Simulation summary

M-phase (P21/c) HfO₂ (001) film with 6 layers of metal ions and vacuum on both sides, 2×1, bare, 1 Ce for Hf per cell (53 Å²), dopants in the cation layer just beneath the outermost one
functional: one-shot HSE06 on r2SCAN+rVV10 orbitals and geometries
remark: not checked against measurements
solution energy (taking up fluorite CeO2 and giving off monoclinic HfO2): 0.620 eV per Ce